compound, space group, method, formation energy [eV/atom]
LaCoInO5, R3, r2SCAN+U, -2.12
Ni3Pd4Zn, P4/mmm, PBEsol, -0.10
ordered Sn0.75Si0.25, P222_1, r2SCAN, 0.07
ordered Ge0.75Si0.25, P3m1, r2SCAN, 0.03